First-principles data

crystal  symmetry  case  theory  result  experiment
hafnium trisulphide (HfS3)  P2_1/m  -  DD-RSH-CAM  calculated widest gap near the Fermi level 2.280 eV; calculated gap between filled and empty levels 2.280 eV  optical gap = 2.8 eV (ZrSe3 type, optical absorption)
Sc4Pt2PdAg  R-3m  Hf substituting for Sc (8-fold site), 1 in 16  GGA-PBEsol  substitution energy 0.6 eV  -
BaCaZnTe3  Cmcm  neutral antisite Ba on the Ca sublattice, 36-site supercell  HSEsol  calculated widest gap near the Fermi level 1.994 eV; calculated gap between filled and empty levels 1.994 eV  -
Co5Ga6  Immm  -  GGA-PBEsol  elastic Debye temperature 451.8 K  -